ZnMgO2 in P3m1, no. 156, copper dopant on a zinc site (Cu_Zn), on 1 of 9 sublattice sites | PBEsol | net spin moment of the cell 0.999 μB | largest spin moment on one atom 0.576 μB
AlGaN2 in P3m1, no. 156 | r2SCAN+D3(BJ) | volume 10.8 Å³/atom
hexagonal diamond Si(11-20), H-capped slab of thickness 3.8 Å | HSE06 | ionization energy 6.15 eV
Sc2Ge2Te5 in P-3m1, no. 164 | LDA | theoretical widest gap near the Fermi level 0.685 eV | theoretical gap between filled and empty levels 0.685 eV
MoSeTe in P6_3mc, no. 186, nanosheet, 3 ML | LDA (remark: doubtful) | electron affinity 5.57 eV
Pb3SSeTe in P3m1, (11-20) surface, 8.9 Å film | r2SCAN (remark: doubtful: it includes the strain energy of another functional's geometry) | surface energy 0.30 J/m2
BeZnSe2 in P3m1 | PBE | lattice constant a 3.849 Å | lattice constant c 6.374 Å | density 4.718 g/cm³ | mean distance to the nearest neighbour 2.309 Å | shortest distance between two atoms 2.240 Å
HgKAs in P6_3/mmc, no. 194, aluminum dopant on a mercury site (Al_Hg), on 1 of 8 sublattice sites | r2SCAN | lattice constant a 4.553 Å | lattice constant c 9.954 Å | mean distance from the doped site to its 3 nearest neighbours 2.463 Å | change in volume per atom -0.317 %
SnSe2(110) in I-42d, no. 122, 8.2 Å slab | HSE06@PBE | ionization energy 6.54 eV
β-GaS in P63/mmc, sheet, 1 layer | r2SCAN+D3(BJ)-ATM (remark: doubtful) | hole mass (harmonic mean over directions) 3.049 m_e
Al2CoMn(110) in P4/mmm, no. 123, 5.9 Å slab | PBEsol | mean distance to the nearest neighbour 2.437 Å | distance between the film's outermost nuclei 4.166 Å | shortest distance between two atoms 2.380 Å
In5P4As(11-20) in R3m, no. 160, 4.2 Å slab | PBE | electron affinity 3.57 eV
MgCdSe2 in R-3m, (11-20) surface, 7.9 Å film | HSE06@PBE | electron affinity 4.19 eV
SnGe in I-4m2, no. 119, (001) biaxial strain, ε∥ = +1.5% | PBE | density of states within about 0.4 eV of the Fermi level 0.074 states/eV per atom
MgKAs in P6_3mc, no. 186 | PBEsol | formation energy -0.47 eV/atom
TaTiSi4(110) in F222, no. 22, 6.2 Å slab | PBEsol | surface energy 2.75 J/m2
SnSi5(11-20) in P3m1, no. 156, H-capped slab of thickness 7.9 Å | HSEsol | theoretical band gap 1.74 eV
VTiO4 in Cmmm, (100) surface, 13.0 Å film | PBE | mean distance to the nearest neighbour 1.845 Å | distance between the film's outermost nuclei 12.80 Å | shortest distance between two atoms 1.749 Å
Pd3Pb2S2 in R-3m, neutral Pd-on-Pb antisite (6-fold site), 28-atom cell, from the pure elements | PBE (remark: doubtful: it includes the strain energy of another functional's geometry) | formation energy 1.22 eV
chalcostibite CuSbS2(100), 15.0 Å slab | HSE06 | electron affinity 4.69 eV; vs experiment: CuSbS2 (Pnma): electron affinity 3.43 eV (XPS)
NbTa3C4 in Cmmm, no. 65, molybdenum dopant on a tantalum site (Mo_Ta) (site 2 of 2), on 1 of 12 sublattice sites | r2SCAN | density of states within about 0.4 eV of the Fermi level 0.316 states/eV per atom
InSb, (110) surface slab, ~9 Å thick, outermost Sb replaced by P | r2SCAN | electron affinity 4.28 eV
HfSiC2 in R3m, no. 160, boron dopant on a silicon site (B_Si), on 1 of 7 sublattice sites | r2SCAN | net spin moment of the cell 1 μB | largest spin moment on one atom 0.152 μB
TiHfSr2O6(100) in I4/m, no. 87, 11.3 Å slab | PBE | ionization energy 6.09 eV